Computed values

According to DFT (PBEsol), Hf3TiO8 (R-3m) (at 12 GPa) has a cell volume per atom of 9.8 A^3/atom.
According to DFT (PBEsol), orthorhombic La$_2$YBiO$_4$Te$_2$ (Amm2) has a formation energy of -2.52 eV per atom.
At the DFT (PBEsol) level, rhombohedral SrAu$_3$ (R-3m) shows a computed E$_g$ of 0.00 eV.
At the DFT (r2SCAN) level, tetragonal HfTiCoSi$_2$ (I-4m2) (remark: doubtful; without LO-TO splitting) shows a highest phonon wavenumber at q = 0 (without LO–TO splitting) of 553 cm-1.
According to HISS+SOC, C8H5IN2O6 (P-1) has a computed lowest direct bandgap of 3.530 eV.
According to DFT (PBEsol), rhombohedral NaYbO$_2$ (R-3m) has an electron effective mass m* of 0.38 m_e.
At the rVV10 level, rhombohedral BiAsSe$_3$ (R3m) (remark: doubtful: the gap is so narrow that the bands may be inverted) shows a hole conductivity effective mass (directional harmonic mean) of 0.267 m_e.
According to MACE-MPA-0+D3(BJ) (machine-learned potential), orthorhombic Ba$_6$HfSn$_3$O$_{14}$ (Amm2) (remark: without LO-TO splitting) has a highest phonon wavenumber at q = 0 (without LO–TO splitting) of 722 cm-1.
According to rev-vdW-DF2, 4Hb-tantalum diselenide (P6$_3$/mmc) (under biaxial strain of +2.4% in the (10-10) plane) has a N(E) within ~0.4 eV of E$_F$ of 0.565 states/eV per atom, a strain energy of 6.785 meV atom⁻¹ and an average in-plane stress (tensile positive) of 2.051 GPa.
According to MACE-MPA-0 (machine-learned potential), In4BP4Sb (Imm2) has a cell volume per atom of 24.8 A^3/atom.
At the DFT (LDA) level, orthorhombic Cs$_3$RbSe$_2$ (Fmmm) shows an electron effective mass m* of 0.41 m_e.
At the DFT (r2SCAN) level, tetragonal CsRbH$_2$ (P4/mmm) (remark: doubtful: it includes the strain energy of another functional's geometry) shows a formation energy of -0.23 eV per atom.
According to DFT (r2SCAN), 36H-silicon carbide (under biaxial strain of -1.5% in the (0001) plane) has an electron effective mass m* of 0.52 m_e. In experiments on unstrained SiC (phase not stated), the electron mass is 0.6 m_e (mean value).
According to AM05, hexagonal MgHf$_2$B$_6$ (P6/mmm) (at the lattice parameters of MgNb$_2$B$_6$) has a N(E) within ~0.2 eV of E$_F$ of 0.150 states/eV per atom.
According to hybrid DFT (HSE06), orthorhombic Cd$_3$CaO$_4$ (Cmmm) has a computed lowest direct bandgap of 1.556 eV.
According to DFT (r2SCAN), tetragonal Ni$_6$InGaN (P4/nmm) has a N(E) within ~0.4 eV of E$_F$ of 0.587 states/eV per atom and an energy difference ΔE with respect to the F-43m ordered configuration of -18.43 meV atom⁻¹.